Task: estimate the DFT-r2SCAN result for Ta2WMoP4 (Amm2, No. 38).
Answer: atomic volume 15.1 Å³ per atom

Q: What does LAK give for AlAgZn (P-6m2, No. 187)?
A: The D(E) averaged from about 0.2 eV below to about 0.2 eV above EF is 0.366 states/eV per atom.

Q: What does HISS give for BaAg5 (F-43m, No. 216)?
A: The calculated electronic band gap is 0.00 eV.

Q: What does GFN1-xTB (tight binding) give for B2NP (P-4m2, No. 115) (external pressure of 4 GPa) (remark: without LO-TO splitting)?
A: The maximum zone-center phonon frequency (no LO-TO splitting) is 923 cm-1.